DFT results

compound & symmetry & system & method & azimuthally averaged tensile surface stress [N/m] \\
\hline
BiKO$_{2}$ & C2/c & (11-1) surface plane, K-terminated, with O beneath & r2SCAN & 0.2 \\
ScNiSr$_{3}$O$_{6}$ & C2/c & (010) surface plane, terminated by 2 Sr, with 2 O beneath & r²SCAN+U & 1.0 \\